DFT results

| Formula | System | Theory | Remark | Result |
|---|---|---|---|---|
| Al(Zr) substitutional point defect at the 180° domain wall with (010) wall plane in FE orthorhombic Pca2_1 ZrO2 | wall without tetragonal-mode reversal or polar-layer shift, one q = -1 defect per 54 Å² of wall, located at (0, 0, 0) in the non-polar parent cell | HSE06 on r²SCAN+rVV10 geometries | not checked against measurements; uncorrected for its images' field, which can attract the wall | magnitude of ΔE between the domains on either side of the wall 0.001 eV |
| dissociative electron attachment to gas-phase GeCl2(NH3) giving GeCl(NH3)⁻ (a weakly bound complex of fragments) + Cl | - | ωB97M-V//ωB97X-D3(BJ) | not checked against measurements | 0 K thermochemical threshold energy 3.45 eV |
| Cl replacing O in the W(110) / a-HfO2 / W(110) stack with 6.2 O atoms per nm² in excess | N = 8.8×10¹³ cm⁻², 1.6 Å from the electrode's outermost plane at interface 1, site with 1 Hf and 2 W bonds | HSE06 | one site in one model | electron transfer to the electrode from the defect (QTAIM/Bader), number of electrons 0.61; chlorine Bader charge -0.71 e |
| β-Si3N4(0001) surface terminated with 6.0 NH2 and 6.0 NH per nm² | band of the symmetric N-H stretch of NH2 bonded to Si (2 modes per cell) at the reacting site after the step N-H* + Hf(NEtMe)4 → N-Hf(NEtMe)3* + HNEtMe, cell area 1.5 nm² | r²SCAN+rVV10 | not checked against measurements; the product may have lower forms | absolute IR intensity A per cell (E-field perpendicular to the surface) 8.3 km/mol |
| electron-induced heterolytic cleavage RhH(CO)4 → Rh(CO)4⁺ + H⁻ in the gas phase | - | PBE0-D3(BJ)//ωB97X-D3(BJ) | not checked against measurements | 0 K thermochemical threshold energy 8.85 eV |
| complex of one Hf-site La dopant and one O vacancy at the (011)-oriented head-to-tail 90° domain wall of polar orthorhombic Hf0.5Zr0.5O2 (Pca21) | a twin that exchanges b and c, by the operation (a,c,b), cations ordered in planes that alternate along a, charge +1, defect at (0, 0, 0) and (0.25, -0.25, -0.25) of the non-polar parent's cell, 3-fold O site, one defect per 75 Å² of wall | PBEsol on r²SCAN+rVV10 geometries | not checked against measurements; the periodic cell distorts the wall's potential step; uncorrected for its images' field, which can attract the wall | magnitude of ΔE between the domains on either side of the wall 0.000 eV |
| CH3CH2CH2C* dissociation to CH3CH2CHC* + H* at the (211) surface of rhodium | - | rev-vdW-DF2 | - | transition-state C–H bond length for the bond being broken 1.61 Å; transition-state imaginary-mode wavenumber with immobile slab atoms, sign dropped 850 cm-1; q_ads(TS), net Bader charge -0.25 e; ΔE_ZPE‡ for the forward reaction -0.10 eV |
| vacuum-separated ZrO2 (-111) slab containing 8 cation layers and constructed from the monoclinic structure (space group P21/c) | exchange of one O for 2 F on both faces, 4 per face per 44 Å² cell | one-shot HSE06 on r²SCAN+rVV10 orbitals and geometries | not checked against measurements | E_surf (mean of both faces, relative to the crystal and free HF and H2O at 0 K) -1.04 J/m2; relative energy (references: monoclinic P21/c bulk, free HF and free H2O, 0 K) -179.9 meV per cation; formation energy of the F-substituted slab from the clean slab and HF with loss of H2O, per O replaced by 2 F (negative if favourable) -1.441 eV; Δ(E_vac − E_VBM) relative to the bare film (bulk VBM, mean of the two faces) 2.36 eV |